DFT results

| Compound | Space group | System | Functional | Result | measured |
|---|---|---|---|---|---|
| francium rubidium silver phosphide FrRb2Ag3P2 | #166 | - | PBEsol | calculated smallest direct gap 1.230 eV | - |
| scandium indium nitride Sc2InN3 | #12 | - | M06-HF | calculated smallest direct gap 7.943 eV | - |
| sodium tin tribromide (NaSnBr3) | #36 | (010) biaxial strain, ε = +1% | r²SCAN+rVV10 | calculated smallest direct gap 2.715 eV | - |
| MgTe | R3m | at 1 GPa | LC-ωPBE | calculated smallest direct gap 7.983 eV | MgTe (zincblende, F-43m) at ambient pressure: band gap = 3.4 eV (direct, low temperature) |
| Al4P3As | P-4m2 | -1.6% uniaxial strain along [100] | MN12-SX | calculated smallest direct gap 2.179 eV | - |
| GeBi4STe6 | #164 | - | rVV10 | calculated smallest direct gap 0.351 eV | - |
| Cs2KNaOI2 | #71 | (001) biaxial strain, ε = +1.2% | HSE06 | calculated smallest direct gap 2.716 eV | - |
| ordered MgTe0.25Se0.75 | #221 | (111) biaxial strain, ε = -1% | HISS | calculated smallest direct gap 2.402 eV; energy relative to the unstrained cell 1.893 meV/atom; mean in-plane stress, positive in tension -1.408 GPa | - |
| K6OTe2 | #225 | - | PBEsol | calculated smallest direct gap 1.407 eV | - |
| NaS | R3m | - | r²SCAN | calculated smallest direct gap 1.481 eV | - |
| dilead trioxide (Pb2O3) | #14 | ε_[100] = +2%, uniaxial | DD-RSH-CAM | calculated smallest direct gap 2.597 eV | - |
| ordered Mg0.5Hg0.5Se | #31 | - | r²SCAN | calculated smallest direct gap 1.107 eV | - |